Calculations on orthorhombic YNi4Sn [Cmmm] with AM05 yield a density of electronic states g(E) within roughly 0.4 eV on either side of the Fermi level of 0.831 states/eV per atom.
With SCAN, we obtain for orthorhombic Ca2Pd4SiGeAs2 [Amm2] a density of electronic states g(E) within roughly 0.4 eV on either side of the Fermi level of 0.446 states/eV per atom.
With DFT-PBEsol, we obtain for rhombohedral FeRu2In [R-3m] a density of electronic states g(E) within roughly 0.4 eV on either side of the Fermi level of 0.875 states/eV per atom, an isotropic shear modulus μ (Hill approximation) of 77.84 GPa, an aggregate Young's modulus Y (VRH) of 208.4 GPa, an elastic constant C11 of 337.0 GPa, an elastic constant C12 of 164.6 GPa and an elastic constant C13 of 145.4 GPa.
Calculations on rhombohedral In7AsSb6 [R3m] with MS1 yield a density of electronic states g(E) within roughly 0.4 eV on either side of the Fermi level of 0.064 states/eV per atom.
Calculations on monoclinic IrRhPt10 [C2/m] ((001) plane strained biaxially by +1.5%) with HSE12 yield a density of electronic states g(E) within roughly 0.4 eV on either side of the Fermi level of 0.984 states/eV per atom, a strain energy per atom of 4.482 meV/atom and an average in-plane stress (σ_xx + σ_yy)/2 (tensile > 0) of 2.418 GPa.
With DFT-PBEsol, we obtain for Mo2WRu3Ni6 [C2/m] (-3.6% biaxial strain in the (001) plane, other dimensions held) a density of electronic states g(E) within roughly 0.4 eV on either side of the Fermi level of 0.810 states/eV per atom, a strain energy per atom of 76.30 meV/atom and an average in-plane stress (σ_xx + σ_yy)/2 (tensile > 0) of -30.41 GPa.
Calculations on hexagonal Ti3Ir2Ga3 [P-62m] with DFT-PBEsol yield a density of electronic states g(E) within roughly 0.4 eV on either side of the Fermi level of 0.515 states/eV per atom.
With DFT (r2SCAN), we obtain for monoclinic VCrSe4 [P2/m] a density of electronic states g(E) within roughly 0.4 eV on either side of the Fermi level of 0.510 states/eV per atom, a degree of spin polarisation around E_F of 68.45 % and a max. atomic spin moment m_s of 2.795 μB.
With DFT (r2SCAN), we obtain for tetragonal TaIn2 [P4/mmm] a density of electronic states g(E) within roughly 0.4 eV on either side of the Fermi level of 0.382 states/eV per atom and a maximum zone-centre vibrational frequency of the computational cell of 181.7 1/cm.
With DFT (r2SCAN), we obtain for monoclinic Hg7S2Se2Te3 [C2/m] a density of electronic states g(E) within roughly 0.4 eV on either side of the Fermi level of 0.395 states/eV per atom.
Calculations on monoclinic Ni5Pd3Ag2 [C2] with GAM yield a density of electronic states g(E) within roughly 0.4 eV on either side of the Fermi level of 1.493 states/eV per atom, a degree of spin polarisation around E_F of -76.81 %, a max. atomic spin moment m_s of 0.847 μB and an E_mix (ref. Pd4Ag and Ni4Ag, both Immm) of 50.83 meV/atom.
Calculations on orthorhombic HfPd2Au [Fmmm] with AM05 yield a density of electronic states g(E) within roughly 0.4 eV on either side of the Fermi level of 0.303 states/eV per atom.
Calculations on Hf2TiSnS4Se4 [C2/m] with vdW-DF-cx yield a density of electronic states g(E) within roughly 0.4 eV on either side of the Fermi level of 0.186 states/eV per atom.
With DFT (r2SCAN), we obtain for tetragonal VCo2Zn [I4/mmm] a density of electronic states g(E) within roughly 0.4 eV on either side of the Fermi level of 0.607 states/eV per atom, a degree of spin polarisation around E_F of 41.15 %, a maximum zone-centre vibrational frequency of the computational cell of 286.1 1/cm and a max. atomic spin moment m_s of 0.897 μB.
With DFT-PBEsol, we obtain for CoGa [R-3m] a density of electronic states g(E) within roughly 0.4 eV on either side of the Fermi level of 0.620 states/eV per atom, an isotropic shear modulus μ (Hill approximation) of 75.85 GPa, an aggregate Young's modulus Y (VRH) of 202.3 GPa, an elastic constant C11 of 250.6 GPa, an elastic constant C12 of 178.2 GPa and an elastic constant C44 of 123.8 GPa.
Calculations on tetragonal TaNbCo6Al4 [I4/mmm] ((001) plane strained biaxially by -1.5%) with DFT-PBEsol yield a density of electronic states g(E) within roughly 0.4 eV on either side of the Fermi level of 0.547 states/eV per atom, a strain energy per atom of 6.281 meV/atom and an average in-plane stress (σ_xx + σ_yy)/2 (tensile > 0) of -5.672 GPa.
With r²SCAN+D3(BJ), we obtain for monoclinic Re2MoS5Te [Cm] a density of electronic states g(E) within roughly 0.4 eV on either side of the Fermi level of 0.391 states/eV per atom and a maximum zone-centre vibrational frequency of the computational cell of 407.8 1/cm.
With DFT-PBEsol, we obtain for monoclinic Ti2AgAl3 [P2/m] a density of electronic states g(E) within roughly 0.4 eV on either side of the Fermi level of 0.522 states/eV per atom.
Calculations on tetragonal RuSn2 [I4/mcm] with DFT (r2SCAN) yield a density of electronic states g(E) within roughly 0.4 eV on either side of the Fermi level of 0.628 states/eV per atom.
Calculations on monoclinic Zr4V3CrGe4 [C2/m] (at a pressure of 10 GPa) with hybrid DFT (HSE06) yield a density of electronic states g(E) within roughly 0.4 eV on either side of the Fermi level of 0.319 states/eV per atom.
With HSE12+SOC, we obtain for rhombohedral Hf2TaV3N6 [R32] a density of electronic states g(E) within roughly 0.4 eV on either side of the Fermi level of 0.283 states/eV per atom.
Calculations on Ca3YAl8 [P3m1] with DFT-PBEsol yield a density of electronic states g(E) within roughly 0.4 eV on either side of the Fermi level of 0.523 states/eV per atom.
Calculations on TiV2Rh9 [P-3m1] with DFT-PBEsol yield a density of electronic states g(E) within roughly 0.4 eV on either side of the Fermi level of 0.704 states/eV per atom.
With AM05, we obtain for tetragonal Mn3AuN [P-4m2] a density of electronic states g(E) within roughly 0.4 eV on either side of the Fermi level of 0.898 states/eV per atom and a max. atomic spin moment m_s of 2.884 μB.
Calculations on Sn2Se3 [C2/m] with rVV10 yield a density of electronic states g(E) within roughly 0.4 eV on either side of the Fermi level of 0.493 states/eV per atom.
Calculations on cubic Hg3PtSn8 [Pm-3m] (with the lattice vectors of Zn3PtSn8) with MS1 (remark: doubtful) yield a density of electronic states g(E) within roughly 0.4 eV on either side of the Fermi level of 0.480 states/eV per atom.
With hybrid DFT (HSE06), we obtain for trigonal MoSn3S7Se [P3m1] a density of electronic states g(E) within roughly 0.4 eV on either side of the Fermi level of 0.154 states/eV per atom.
Calculations on orthorhombic Sr2Mg2HfScPt4 [C222] with DFT-PBEsol yield a density of electronic states g(E) within roughly 0.4 eV on either side of the Fermi level of 0.553 states/eV per atom, an isotropic shear modulus μ (Hill approximation) of 28.84 GPa, an aggregate Young's modulus Y (VRH) of 77.94 GPa, a maximum zone-centre vibrational frequency of the computational cell of 311.5 1/cm, an E_mix (ref. SrMgScPt2 and SrMgHfPt2, both I-4m2) of -7.162 meV/atom and a Poisson's ratio (Voigt–Reuss–Hill average) of 0.351.
Calculations on tetragonal MgHf2In3 [P4/mmm] with DFT-PBEsol yield a density of electronic states g(E) within roughly 0.4 eV on either side of the Fermi level of 0.530 states/eV per atom.
Calculations on tetragonal BaNi2Si2O7 [I4/mmm] with AM05 (remark: not the ground state) yield a density of electronic states g(E) within roughly 0.4 eV on either side of the Fermi level of 0.347 states/eV per atom, a degree of spin polarisation around E_F of -9.72 % and a max. atomic spin moment m_s of 1.511 μB.
With SCAN, we obtain for Fe3N2 [I4/mmm] (remark: not the ground state; doubtful: the cells may be in different spin or electronic states, so their differences needn't come from the stated change) a density of electronic states g(E) within roughly 0.4 eV on either side of the Fermi level of 0.869 states/eV per atom and a max. atomic spin moment m_s of 3.178 μB.
With DFT-PBEsol, we obtain for Co2RhNi3Mg6 [Immm] a density of electronic states g(E) within roughly 0.4 eV on either side of the Fermi level of 0.914 states/eV per atom.